First-principles data

near-interface O vacancy with 2 N substituted for 2 O beside it, for amorphous HfO₂ on amorphous InGa₃Zn₂O₈, 0.2 angstroms inside the HfO₂ (amorphous) from interface 1 / HISS (remark: one site in one model; a metastable level in HSE06; the glass itself may hold the carrier; includes a wider rearrangement of the stack; the same calculation in HSE06 missed its lab check) / defect level (+2/+1) above E_V of a-InGa₃Zn₂O₈: 3.70 eV
interstitial O near the interface of amorphous Al2O3 on amorphous InGa3Zn2O8, 6.4 Å into the amorphous InGa3Zn2O8 from interface 2, bonded to 1 O at charge +2, bonded to 1 Ga + 2 In + 1 Zn at charge -2 / HISS (remark: one site in one model; the defect moves or rebonds away from this site; the same calculation in HSE06 missed its lab check) / defect level (+1/0) above E_V of a-InGa₃Zn₂O₈: 1.53 eV / defect level (0/-2) above E_V of a-InGa₃Zn₂O₈: 2.20 eV